At the TASK on r²SCAN geometries level, the deformation-type intrinsic stacking fault (I2) on (0001) in CdS in P63mc (3% compressive strain normal to the plane, including the work done against the constant normal stress, periodic repeat of 53 Å) (remark: not checked against measurements) shows a calculated bandgap narrowing of 0.048 eV, a valence-band offset relative to the perfect crystal (positive when the edge is higher) of 0.013 eV and a ΔEc relative to the perfect crystal (positive = higher in energy) of -0.035 eV.
According to r2SCAN, an O atom (bonded to 2 In and 2 Zn; 2.54 Å from the defect) at an O vacancy holding one H (charge -1; as H on metal; the missing O was bonded to 1 In, 1 Ga and 1 Zn; nearest metals Ga at 1.4 Å, In at 1.8 Å, Zn at 2.2 Å, In at 3.2 Å and Zn at 3.3 Å) in a-In–Ga–Zn–O with cation ratio In:Ga:Zn = 4:2:3 (remark: not checked against measurements; a learned potential made the glass; it may ionize in a larger cell; metals trap two of the electrons, and in HSE06 such forms are almost never as stable as charge +1; without the cell's charged background, about 0.2 eV higher per unit of positive charge; with the core hole its sign may differ) has an O 1s binding energy shift without final-state effects, relative to the O average in the defect-free film of -0.06 eV and an O 1s BE shift (initial state only, same atom, defective minus pristine) of -0.11 eV.
According to transition-state theory with Eckart tunneling on r²SCAN-D4//ωB97X-D3(BJ), the gas-phase reaction CH3C(O)OH + Si(OH)3(Si(OH)3) → SiH(OH)3 + Si(OH)3(OC(O)(CH3)) (second reactant: a molecular model of an oxygen vacancy, which is an Si-Si bond; surface modeled: silica) (remark: not checked against measurements) has a common logarithm of the high-pressure limiting rate coefficient in cm³ molecule⁻¹ s⁻¹ at 100 °C of -29.3, a common logarithm of the high-pressure limiting rate coefficient in cm³ molecule⁻¹ s⁻¹ at 200 °C of -26.6, a common logarithm of the high-pressure limiting rate coefficient in cm³ molecule⁻¹ s⁻¹ at 300 °C of -24.8 and a common logarithm of the high-pressure limiting rate coefficient in cm³ molecule⁻¹ s⁻¹ at 400 °C of -23.6.
According to DD-RSH-CAM, W_i in 4H-SiC in P63mc (remark: a lower state may be missing; this method missed its lab check on levels) has a ZPL (e⁻ capture at q = +2) of 2.03 eV, a dFC (electron capture, initial charge state +2) of 0.50 eV, an average phonon energy ⟨ħω⟩ for electron trapping at a defect of charge +2 of 72 meV, a lower bound on the electron–phonon coupling strength (Huang–Rhys S) for electron capture at defect charge +2 of 6.9, a configuration-coordinate crossing-point barrier for electron capture by the +2 charge state of 1.19 eV and an emission peak energy for radiative electron capture in charge state +2 of 1.54 eV.
According to B2GP-PLYP-D3(BJ)//ωB97X-D3(BJ), the gas-phase dissociation HfCp2(OMe)2 → HfCp2(OMe) + OCH3 (remark: not checked against measurements) has a BDE at 0 K of 4.41 eV.
According to PBE0-D3(BJ)//ωB97X-D3(BJ), dissociative electron attachment to gas-phase BBr2(SH) forming SH⁻ and BBr2 (remark: not checked against measurements) has a thermochemical reaction threshold ΔE(0 K) of 2.20 eV.
According to HSE06 on r²SCAN+rVV10 geometries, a proton bound to O at the 180° domain wall on (100) in tetragonal PbTiO3 (strained to match SrTiO3 in a and b, defect carrying charge +1 at (0, 0.5, 0.5) in units of the non-polar parent's lattice vectors, sheet density of one defect per 65 Å² of wall, wall translated with a flat profile) (remark: not checked against measurements; uncorrected for its images' field, which can attract the wall; may not be converged with the cell's length) has an activation energy for the domain wall to step through the defect (easier direction) of 0.341 eV, an energy barrier for the DW to step through the point defect, hard direction of motion of 0.521 eV, a highest overall energy barrier for domain-wall motion past the defect in the easier direction of 0.623 eV and an overall barrier to wall passage through the defect, higher-barrier direction of 0.630 eV.
At the DD-r²SCAN level, C_i in monoclinic HfO2 (N↑ − N↓ equivalent to 1 μB at q = -3 and 0 μB at q = -4, higher-lying local minimum at q = -3) (remark: one charge is never the lowest (negative U); the same atoms are lower as another defect; an unsure charge correction; such values missed their lab check) shows a Franck–Condon shift dFC in charge state -3, from the geometry of charge state -4 of 1.25 eV, a Huang–Rhys factor S for relaxation in charge state -3 from the geometry of charge state -4 of 45, an effective mode energy in charge state -3, one-dimensional -3/-4 configuration coordinate of 23 meV, a Franck–Condon shift dFC in charge state -4, from the geometry of charge state -3 of 1.37 eV, a Huang–Rhys factor S for relaxation in charge state -4 from the geometry of charge state -3 of 47 and an effective mode energy in charge state -4, one-dimensional -3/-4 configuration coordinate of 25 meV.
According to transition-state theory on optB88-vdW//r²SCAN+rVV10, the reaction BuSH → SBu* + H* (by S-H scission, opening one of the surface's Si-N bonds; BuSH = butanethiol) on a-Si3N4 slab terminated by NH2 (4.3 nm⁻²) and NH (4.3 nm⁻²) (supercell area 1.16 nm², p_gas = 10 Pa) (remark: r2SCAN+rVV10 missed its lab check on sticking probabilities; its edge-sharing tetrahedra may be unusually reactive; one patch of a glass that a learned potential made; the slab has a lower form; with estimated vibrations) has a log k (base 10, k in s⁻¹) for the surface reaction from the adsorbed state at 250 °C of 4.0.
According to LAK on r²SCAN geometries, an O atom (bonded to 2 Ga and 1 Zn; 2.48 Å from the defect) at an O vacancy (charge +2; the missing O was bonded to 2 Ga and 1 Zn; nearest metals Ga at 1.6 Å, Zn at 1.9 Å, Zn at 2.5 Å, Ga at 2.8 Å and Zn at 3.1 Å) in InGaZnO4 in the amorphous state (remark: such values missed their lab check; a learned potential made the glass; includes a lasting rearrangement of the glass) has a nuclear quadrupole coupling constant C_Q of ¹⁷O of 3.90 MHz.
At the HSE06 (partly with r²SCAN force constants) + T-matrix and Boltzmann transport level, As on P's site in zinc-blende GaP in F-43m (neutral, 1e20 defects/cm³) (remark: the same calculation in r2SCAN missed its lab check) shows a κL (300 K, defect mass perturbation only) of 77.1 W/(m·K) and a κL (300 K, defect IFC perturbation only) of 111 W/(m·K).
According to r²SCAN+rVV10, the reaction Si3H8(g) → Si2H5* + SiH3* (dissociative adsorption) at the two atoms of one dimer (bare Ge and bare Ge) on 2×1-reconstructed Ge(001), otherwise Cl-terminated (2.56 nm² supercell) (remark: not checked against measurements; one fragment hasn't reached its own site; other bonds change too) has a reaction energy relative to the separated reactants of -0.72 eV.